Calculated properties

Q: What does r²SCAN+rVV10 give for InOBr/PdSe2 bilayer?
A: The interface binding energy is 10.5 meV/Å², the interlayer distance is 3.37 Å and the interface dipole potential step is -0.0578 eV.

Q: What does r²SCAN+rVV10 with HSE06 band edges give for Ta(110) on top of AlGaAs2(100) [zincblende (110)] (remark: this method failed a lab check: a barrier's change between two metals on one substrate)?
A: The n-type barrier height is 0.532 eV and the p-type barrier height is 1.22 eV.

Q: What does r²SCAN+rVV10 give for a BaTe2(101)/Cu2CdSiS4(110) junction?
A: The separation work is 0.530 J/m², the smallest cross-interface atomic separation is 2.61 Å and the interfacial dipole energy is -0.445 eV.

Task: estimate the HSE06+SOC result for Si0.03125Ge0.96875/Si0.8125Ge0.1875 on Si(001).
Answer: band offset CBM(Si0.8125Ge0.1875) − CBM(Si0.03125Ge0.96875) -0.320 eV, band offset VBM(Si0.03125Ge0.96875) − VBM(Si0.8125Ge0.1875) 0.818 eV, calculated energy gap of Si0.03125Ge0.96875 0.483 eV and calculated energy gap of Si0.8125Ge0.1875 0.980 eV

Task: estimate the r²SCAN+rVV10 result for an AlInP2(100) [zincblende (110)]/rhombohedral BaTiO3(11-20) junction.
Answer: separation work 1.67 J/m², smallest cross-interface atomic separation 1.82 Å and interfacial dipole energy 2.36 eV

Task: estimate the r²SCAN+rVV10 result for a Mo3Si(110)/V3Si(110) junction, coincidence cell 2.
Answer: separation work 6.59 J/m², smallest cross-interface atomic separation 2.36 Å and contact potential difference V_CPD -0.107 eV

Q: What does r²SCAN+rVV10 give for a Cu3Au(111) contact to InSe monolayer?
A: The unrelaxed separation energy per unit area is 0.667 J/m², the interlayer distance is 2.53 Å, the contact work function is 4.95 eV and the vacuum level shift on adding the 2D layer is -0.539 eV.

Task: estimate the r²SCAN+rVV10 result for I4/mmm Ba2HfS4(001) on Pnna GeAsSe(001).
Answer: separation work 0.359 J/m², smallest cross-interface atomic separation 3.31 Å and interfacial dipole energy -0.382 eV

Task: estimate the r2SCAN result for Nb3Au on a-HfO2 (remark: a learned potential made the glass; this method failed a lab check: effective work function on HfO₂).
Answer: effective metal work function 3.85 eV

Task: estimate the r²SCAN+rVV10 result for P63mc MoN(10-10) on I4/mmm Gd2BiO2(001).
Answer: separation work 3.01 J/m², smallest cross-interface atomic separation 2.36 Å and contact potential difference V_CPD 0.872 eV

Q: What does r²SCAN+rVV10 give for F-43m GaAs(110) on Fm-3m LaP(100)?
A: The separation work is 0.632 J/m², the smallest cross-interface atomic separation is 2.38 Å and the interfacial dipole energy is 0.785 eV.

Task: estimate the r²SCAN+rVV10 with HSE06 band edges result for AlP(111)B on a hexagonal ZnS(0001)A [4H polytype] substrate, coincidence cell 2.
Answer: band offset VBM(AlP) − VBM(ZnS) 0.234 eV and band offset CBM(AlP) − CBM(ZnS) -0.942 eV

Task: estimate the r²SCAN+rVV10 result for a ZnSe(100)/CaZrO3(010) junction, coincidence cell 3.
Answer: separation work 1.16 J/m², smallest cross-interface atomic separation 1.93 Å and interfacial dipole energy 0.744 eV

Q: What does r²SCAN+rVV10 with HSE06 band edges give for WSi2N4/HfNBr bilayer?
A: The band offset CBM(WSi2N4) − CBM(HfNBr) is 1.09 eV.

Task: estimate the r²SCAN+rVV10 with HSE06 band edges result for P42/mnm GeO2(110) on Cmcm YBO3(100).
Answer: band offset VBM(GeO2) − VBM(YBO3) 0.627 eV and band offset CBM(GeO2) − CBM(YBO3) -2.74 eV

Q: What does r²SCAN+rVV10 with HSE06 band edges give for CH/ZrSSe bilayer (remark: unreliable, as it has next to no gap)?
A: The band offset CBM(CH) − CBM(ZrSSe) is 3.51 eV.

Q: What does r²SCAN+rVV10 give for monolayer α-In2Se3 (octahedral In down) on Nb(110) (remark: the sheet didn't stay whole)?
A: The unrelaxed separation energy per unit area is 5.86 J/m², the interlayer distance is 1.93 Å, the contact work function is 4.70 eV and the vacuum level shift on adding the 2D layer is 0.0396 eV.

Task: estimate the r²SCAN+rVV10 result for a Xe(111)/Sb2TeSe2(0001) junction.
Answer: separation work 0.191 J/m², smallest cross-interface atomic separation 4.37 Å and interfacial dipole energy 0.0894 eV

Q: What does r2SCAN give for AuSc on amorphous Al2O3 (remark: a learned potential made the glass; this method failed a lab check: effective work function on HfO₂)?
A: The effective metal work function is 3.62 eV.

Q: What does r²SCAN+rVV10 give for a Cs2TeBr6(100)/Ba3GeO(010) junction?
A: The separation work is 1.37 J/m², the smallest cross-interface atomic separation is 3.16 Å and the interfacial dipole energy is 2.59 eV.

Q: What does r²SCAN+rVV10 give for an As2Se3(010)/BaSnO3(100) junction?
A: The separation work is 0.521 J/m², the smallest cross-interface atomic separation is 2.78 Å and the interfacial dipole energy is -0.185 eV.

Q: What does r2SCAN give for ordered CuGa0.5Al0.5Se2 [#82]?
A: The modulus of rigidity (G) is 32 GPa and the E is 83 GPa.

Q: What does r²SCAN+rVV10 give for C2/m SrBi2O4(100) on C2/m AlNbO4(110), fit 2?
A: The separation work is 0.856 J/m², the smallest cross-interface atomic separation is 1.97 Å and the interfacial dipole energy is -2.31 eV.

Task: estimate the r²SCAN+rVV10 result for a Sb2Te3(0001)/Sr3BiN(110) junction.
Answer: separation work 0.593 J/m², smallest cross-interface atomic separation 3.22 Å and interfacial dipole energy 2.08 eV

Q: What does r²SCAN+rVV10 with HSE06 band edges give for R-3c AlF3(10-14) on Pm-3m SrTiO3(110)?
A: The band offset VBM(AlF3) − VBM(SrTiO3) is -2.98 eV and the band offset CBM(AlF3) − CBM(SrTiO3) is 4.43 eV.

Task: estimate the r²SCAN+rVV10 result for a TiAlN2(001) [rock salt (100)]/WC(10-10) junction.
Answer: separation work 4.64 J/m², smallest cross-interface atomic separation 2.26 Å and contact potential difference V_CPD -3.77 eV

Q: What does r²SCAN+rVV10 give for a Rh(100)/triclinic HfZrO4(001) [baddeleyite (001)] junction (remark: this method failed a lab check: work of separation)?
A: The separation work is 1.92 J/m².

Q: What does r²SCAN+rVV10 give for a SnO2(100)/LaScO3(001) junction, coincidence cell 2?
A: The separation work is 2.81 J/m², the smallest cross-interface atomic separation is 2.02 Å and the interfacial dipole energy is 2.11 eV.

Task: estimate the r²SCAN+rVV10 result for a SrRuO3(010)/Pd3Sn(100) junction.
Answer: separation work 2.38 J/m², smallest cross-interface atomic separation 2.13 Å and contact potential difference V_CPD -0.122 eV

Task: estimate the r²SCAN+U result for La2NiO6Zn [#148].
Answer: net spin moment 0.0 μB/atom

Task: estimate the r²SCAN+rVV10 with HSE06 band edges result for F-43m GaP(110) on R3m BaTiO3(11-20).
Answer: band offset VBM(GaP) − VBM(BaTiO3) 3.34 eV and band offset CBM(GaP) − CBM(BaTiO3) 1.88 eV

Q: What does r²SCAN+rVV10 give for a hexagonal C(0001)/LaH2(111) junction?
A: The separation work is 0.678 J/m², the smallest cross-interface atomic separation is 2.64 Å and the contact potential difference V_CPD is 1.62 eV.